When a nearest-neighbor Sc_Hf–W_Hf pair in monoclinic hafnium dioxide (ground-state structure at each charge state q) is calculated with HSE06 (remark: not checked against measurements), the minimum eigenvalue of the elastic dipole tensor P(q = +1), electron chemical potential at the VBM (positive for a defect that expands the host) is -10.7 eV, the second-largest principal value of the elastic dipole tensor Pij at q = +1 with the Fermi level at the valence band edge (positive sign for expansion) is -7.2 eV and the highest principal component of the elastic dipole tensor, P_max (charge state +1, Fermi level at the valence band maximum, positive for expansion of the host) is -4.3 eV.